[r2SCAN] BaMgLaRuO6 [I-4], Rb_Ba, site fraction 1/4 (remark: not the ground state): cell length a = 5.602 Å, unit-cell edge length c = 8.037 Å, average distance from the dopant site to its 12 nearest neighbors = 2.865 Å, relative change in mean atomic volume = -0.413 %
[PBEsol] WRh3Al2 [P4/mmm]: volume = 13.5 Å³/atom